DD-PBE0 on HSE06 geometries predicts that Bi on Si's site next to a vacancy of Si in diamond cubic Si [Fd-3m] (charge +1, spin 1, about Cs symmetry, nucleus: Si with 3 Si at 2.34 to 2.37 Å and 1 Bi at 2.77 Å, 4.52 Å from the atom with the most spin) (remark: the ground state is unsure; rough, as it's sensitive to the k-mesh; the isotropic part lacks core polarization) has an isotropic ²⁹Si hyperfine coupling a of -4.77 MHz and an axial ²⁹Si hyperfine coupling b (A∥ = a + 2b) of -2.01 MHz.
HSE06 predicts that the C(Si)–S(O) center in α-quartz SiO₂ (charge -1, spin 1/2, about C1 symmetry, nucleus: Si with 4 O at 1.61 to 1.63 Å, 2.62 Å from the atom with the most spin) (remark: a lower, rearranged state exists; the isotropic part lacks core polarization) has an isotropic ²⁹Si hyperfine coupling a of -5.91 MHz and an axial ²⁹Si hyperfine coupling b (A∥ = a + 2b) of -1.64 MHz.
r²SCAN on HSE06 geometries gives the point defect Siᵢ in 3C-SiC [F4̄3m] (3C polytype, charge +2, spin 1, about C3v symmetry, nucleus: Si with 4 C at 1.81 to 2.00 Å and 1 Si at 2.40 Å, 2.4 Å from the atom with the most spin, mean of 3 alike) (remark: the ground state is unsure; the cell is far too small for this state; the isotropic part lacks core polarization) an isotropic ²⁹Si hyperfine coupling a of -6.85 MHz and an axial ²⁹Si hyperfine coupling b (A∥ = a + 2b) of -1.87 MHz.
HSE06 gives the La(Zr)–V(O) center in ZrSiO₄ [I4₁/amd] (charge 0, spin 1/2, about Cs symmetry, nucleus: Si with 3 O at 1.61 to 1.62 Å, with the most spin) (remark: this charge is never the stable one; the isotropic part lacks core polarization) an isotropic ²⁹Si hyperfine coupling a of -524 MHz and an axial ²⁹Si hyperfine coupling b (A∥ = a + 2b) of -42.9 MHz.
PBEsol on HSE06 geometries gives the B(Si)–Mg(Si) center in beta-Si₃N₄ (charge -2, spin 1/2, about Cs symmetry, nucleus: Si with 4 N at 1.72 to 1.74 Å, 3.36 Å from the atom with the most spin, mean of 2 alike) (remark: the isotropic part lacks core polarization) an isotropic ²⁹Si hyperfine coupling a of 2.43 MHz and an axial ²⁹Si hyperfine coupling b (A∥ = a + 2b) of -0.44 MHz.
HSE06 gives Ni on Hf's site in HfSiO4 [I41/amd] (charge 0, spin 1, about C1 symmetry, nucleus: Si with 4 O at 1.61 to 1.64 Å, 3.58 Å from the atom with the most spin) (remark: the isotropic part lacks core polarization) an isotropic ²⁹Si hyperfine coupling a of -5.35 MHz and an axial ²⁹Si hyperfine coupling b (A∥ = a + 2b) of -0.75 MHz.
HSE06 gives the point defect Cr(Si) in sinoite (Si₂N₂O) (charge -1, spin 3/2, about C1 symmetry, nucleus: Si with 1 O at 1.63 Å and 3 N at 1.68 to 1.74 Å, 3.17 Å from the atom with the most spin) (remark: the isotropic part lacks core polarization) an isotropic ²⁹Si hyperfine coupling a of -9.22 MHz and an axial ²⁹Si hyperfine coupling b (A∥ = a + 2b) of -0.79 MHz.
PBEsol on HSE06 geometries predicts that Ir on Si's site in zinc-blende SiGe [F-43m] (an ordered alloy, charge 0, spin 1/2, about C3v symmetry, nucleus: Si with 4 Ge at 2.39 to 2.40 Å, 4.03 Å from the atom with the most spin, mean of 3 alike) (remark: the isotropic part lacks core polarization) has an isotropic ²⁹Si hyperfine coupling a of -26.6 MHz and an axial ²⁹Si hyperfine coupling b (A∥ = a + 2b) of -3.25 MHz.
HSE06 gives the Si(Al)–V(O) center in theta-Al₂O₃ [C2/m] (charge 0, spin 1/2, on the Al site with 4 O at a mean 1.77 Å and the O site with 3 Al at a mean 1.79 Å, about C1 symmetry, nucleus: Si with 3 O at 1.70 to 1.75 Å and 1 Al at 2.45 Å, part of the defect, 3.27 Å from the atom with the most spin) (remark: the isotropic part lacks core polarization) an isotropic ²⁹Si hyperfine coupling a of -396 MHz and an axial ²⁹Si hyperfine coupling b (A∥ = a + 2b) of -22.5 MHz.